At the HSE06 level, tetragonal ScPd2In7 (I4/mmm) shows a density of states within about 0.2 eV of the Fermi energy of 0.267 states/eV per atom.